First-principles data

With ωB97M-V//ωB97X-D3(BJ), we obtain for the gas-phase dissociation InMe2(NC4H8)⁻ → InMe2 + NC4H8⁻ (ligand: pyrrolidino) (remark: not checked against measurements) a D(0 K) of 2.48 eV. Calculations on the F_O–v_O complex in monoclinic HfO2 [P2_1/c, No. 14] (first O site 4-coordinate by Hf, mean 2.20 Å, second O site 3-coordinate by Hf, mean 2.08 Å, spin-only moments 1 μB (charge +2) and 0 μB (charge +1), charge +2 in a higher-lying local minimum) with HSE06 (remark: the pair isn't bound at some charges; such values missed their lab check) yield a reorganisation energy λ for q = +2, starting at the q = +1 equilibrium geometry of 1.00 eV, a S (q = +2, from the q = +1 geometry) of 31, an effective vibrational energy ħΩ of the charge +2 state along the +2/+1 configuration coordinate of 26 meV, a reorganisation energy λ for q = +1, starting at the q = +2 equilibrium geometry of 1.00 eV, a S (q = +1, from the q = +2 geometry) of 30 and an effective vibrational energy ħΩ of the charge +1 state along the +2/+1 configuration coordinate of 27 meV.